Calculated properties

With r2SCAN, we obtain for CrFe in P4/nmm a n(Cr 3d) per atom summed over filled states of 5.1, an occupied Cr 3d band center relative to the Fermi level of -2.04 eV, a n(Fe 3d) per atom summed over filled states of 6.7 and an occupied Fe 3d band center relative to the Fermi level of -2.58 eV.

Calculations on TiCoCu in Cmcm with r2SCAN yield a n(Ti 3d) per atom summed over filled states of 3.0, an occupied Ti 3d band center relative to the Fermi level of -2.36 eV, a n(Co 3d) per atom summed over filled states of 7.9, an occupied Co 3d band center relative to the Fermi level of -2.24 eV, a n(Cu 3d) per atom summed over filled states of 9.7 and an occupied Cu 3d band center relative to the Fermi level of -3.33 eV.

With r2SCAN, we obtain for nickel monoboride (NiB) in P2$_{1}$2$_{1}$2$_{1}$ a n(Ni 3d) per atom summed over filled states of 8.7, an occupied Ni 3d band center relative to the Fermi level of -2.84 eV, a n(B 2p) per atom summed over filled states of 2.7 and an occupied B 2p band center relative to the Fermi level of -6.06 eV.

With r²SCAN+rVV10, we obtain for AcBr$_{2}$F in R3m a n(Ac 6d) per atom summed over filled states of 1.1, an Ac 6d-band center vs. VBM (occupied states) of -2.35 eV, a n(Ac 5f) per atom summed over filled states of 0.4, an Ac 5f-band center vs. VBM (occupied states) of -2.03 eV, a n(Br 4p) per atom summed over filled states of 5.3 and a Br 4p-band center vs. VBM (occupied states) of -1.06 eV.

With r²SCAN+U+rVV10, we obtain for Ni$_{5}$(TeO$_{3}$)$_{4}$Br$_{2}$ in C2/c a n(Br 4p) per atom summed over filled states of 5.6, a Br 4p-band center vs. VBM (occupied states) of -1.47 eV, a n(O 2p) per atom summed over filled states of 5.1 and an O 2p-band center vs. VBM (occupied states) of -3.29 eV.

With r2SCAN, we obtain for Nb$_{4}$AuGeC$_{2}$ in P$\bar{6}$m2 a n(Nb 4d) per atom summed over filled states of 4.1, an occupied Nb 4d band center relative to the Fermi level of -3.29 eV, a n(Au 5d) per atom summed over filled states of 9.5, an occupied Au 5d band center relative to the Fermi level of -4.72 eV, a n(Ge 4s) per atom summed over filled states of 1.4 and an occupied Ge 4s band center relative to the Fermi level of -9.05 eV.

Calculations on Bi2Te2BrCl in P3m1 with r²SCAN+rVV10 yield a n(Bi 6s) per atom summed over filled states of 2.0, a Bi 6s-band center vs. VBM (occupied states) of -10.26 eV, a n(Bi 6p) per atom summed over filled states of 2.4, a n(Te 5s) per atom summed over filled states of 1.9, a Te 5s-band center vs. VBM (occupied states) of -10.28 eV and a n(Te 5p) per atom summed over filled states of 4.2.

Calculations on Y$_{3}$GeC in Pnma with r2SCAN yield a n(Y 4d) per atom summed over filled states of 1.9, a n(Ge 4s) per atom summed over filled states of 1.4, an occupied Ge 4s band center relative to the Fermi level of -8.48 eV, a n(Ge 4p) per atom summed over filled states of 3.3, an occupied Ge 4p band center relative to the Fermi level of -2.23 eV and a n(C 2p) per atom summed over filled states of 3.4.

With r2SCAN, we obtain for CuPO$_{4}$ in Pnma a n(Cu 3d) per atom summed over filled states of 9.0, a Cu 3d-band center vs. VBM (occupied states) of -2.78 eV, a n(P 3p) per atom summed over filled states of 1.0, a P 3p-band center vs. VBM (occupied states) of -5.34 eV, a n(O 2p) per atom summed over filled states of 5.0 and an O 2p-band center vs. VBM (occupied states) of -3.22 eV.

With r2SCAN, we obtain for LaAuSi3 in I4mm a n(La 5d) per atom summed over filled states of 2.2, an occupied La 5d band center relative to the Fermi level of -3.75 eV, a n(La 4f) per atom summed over filled states of 0.2, an occupied La 4f band center relative to the Fermi level of -2.06 eV, a n(Au 5d) per atom summed over filled states of 9.4 and an occupied Au 5d band center relative to the Fermi level of -6.47 eV.

With r2SCAN, we obtain for Zr$_{2}$TiSe$_{4}$ in C2/m a n(Zr 4d) per atom summed over filled states of 3.0, a n(Ti 3d) per atom summed over filled states of 2.8, an occupied Ti 3d band center relative to the Fermi level of -2.08 eV, a n(Se 4p) per atom summed over filled states of 4.6 and an occupied Se 4p band center relative to the Fermi level of -4.22 eV.

With r2SCAN, we obtain for Mg$_{5}$PtAg$_{4}$ in P4/mmm a n(Pt 5d) per atom summed over filled states of 9.5, an occupied Pt 5d band center relative to the Fermi level of -3.23 eV, a n(Ag 4d) per atom summed over filled states of 9.9 and an occupied Ag 4d band center relative to the Fermi level of -5.37 eV.

Calculations on Y$_{2}$FeNi$_{3}$Ge$_{4}$ in P$\bar{4}$m2 with r2SCAN yield a n(Ge 4s) per atom summed over filled states of 1.4, an occupied Ge 4s band center relative to the Fermi level of -9.22 eV, a n(Ge 4p) per atom summed over filled states of 3.1 and an occupied Ge 4p band center relative to the Fermi level of -3.51 eV.

With r2SCAN, we obtain for La$_{2}$FeGe$_{3}$ in Fmmm a n(Ge 4s) per atom summed over filled states of 1.3, an occupied Ge 4s band center relative to the Fermi level of -8.73 eV, a n(Ge 4p) per atom summed over filled states of 2.9 and an occupied Ge 4p band center relative to the Fermi level of -2.74 eV.

With r²SCAN+U+rVV10, we obtain for VO(SeO3)·H2O in P-1 a n(O 2p) per atom summed over filled states of 4.8 and an O 2p-band center vs. VBM (occupied states) of -4.00 eV.

With r²SCAN+rVV10, we obtain for N$_{2}$H$_{3}$I$_{3}$ in P2$_{1}$/m a n(N 2p) per atom summed over filled states of 3.9, a N 2p-band center vs. VBM (occupied states) of -5.40 eV, a n(H 1s) per atom summed over filled states of 0.4, a H 1s-band center vs. VBM (occupied states) of -7.97 eV, a n(I 5p) per atom summed over filled states of 4.7 and an I 5p-band center vs. VBM (occupied states) of -2.37 eV.

With r2SCAN, we obtain for Ni$_{6}$Cu$_{5}$In in P2/m a n(In 5p) per atom summed over filled states of 2.7 and an occupied In 5p band center relative to the Fermi level of -4.08 eV.

Calculations on Ba8IrIn2 in C2/m with r2SCAN yield a n(Ba 5p) per atom summed over filled states of 6.0, an occupied Ba 5p band center relative to the Fermi level of -14.35 eV, a n(Ir 5d) per atom summed over filled states of 8.8, an occupied Ir 5d band center relative to the Fermi level of -1.81 eV, a n(In 5s) per atom summed over filled states of 1.7 and an occupied In 5s band center relative to the Fermi level of -4.81 eV.

With r2SCAN, we obtain for Sc$_{6}$Cu$_{16}$Al$_{7}$ in Fm$\bar{3}$m a n(Sc 3d) per atom summed over filled states of 1.9, an occupied Sc 3d band center relative to the Fermi level of -1.79 eV, a n(Cu 3d) per atom summed over filled states of 9.7, an occupied Cu 3d band center relative to the Fermi level of -3.50 eV, a n(Al 3p) per atom summed over filled states of 2.9 and an occupied Al 3p band center relative to the Fermi level of -3.17 eV.

Calculations on Pd$_{8}$Ga$_{2}$Se in C2/m with r2SCAN yield a n(Pd 4d) per atom summed over filled states of 9.3, an occupied Pd 4d band center relative to the Fermi level of -2.80 eV, a n(Ga 4s) per atom summed over filled states of 1.2, an occupied Ga 4s band center relative to the Fermi level of -7.21 eV, a n(Ga 4p) per atom summed over filled states of 2.0 and an occupied Ga 4p band center relative to the Fermi level of -3.86 eV.

With r2SCAN, we obtain for NbCoRuZn in F-43m a n(Zn 3d) per atom summed over filled states of 9.9 and an occupied Zn 3d band center relative to the Fermi level of -7.07 eV.

Calculations on Ti$_{6}$RhSn$_{2}$ in P$\bar{6}$2m with r2SCAN yield a n(Ti 3d) per atom summed over filled states of 2.9, an occupied Ti 3d band center relative to the Fermi level of -1.38 eV, a n(Rh 4d) per atom summed over filled states of 8.2, an occupied Rh 4d band center relative to the Fermi level of -3.57 eV, a n(Sn 5s) per atom summed over filled states of 1.4 and an occupied Sn 5s band center relative to the Fermi level of -8.06 eV.

With r²SCAN+rVV10, we obtain for Ba6AsN2Br3 in C2/m a n(N 2p) per atom summed over filled states of 4.8, a N 2p-band center vs. VBM (occupied states) of -0.41 eV, a n(Br 4p) per atom summed over filled states of 5.7 and a Br 4p-band center vs. VBM (occupied states) of -4.10 eV.

Calculations on Cs$_{2}$CrBr$_{2}$Cl$_{4}$ in Fmmm with r²SCAN+U+rVV10 yield a n(Cs 5p) per atom summed over filled states of 6.0, an occupied Cs 5p band center relative to the Fermi level of -6.03 eV, a n(Cr 3d) per atom summed over filled states of 4.5, an occupied Cr 3d band center relative to the Fermi level of -2.11 eV, a n(Br 4p) per atom summed over filled states of 5.3 and an occupied Br 4p band center relative to the Fermi level of -1.30 eV.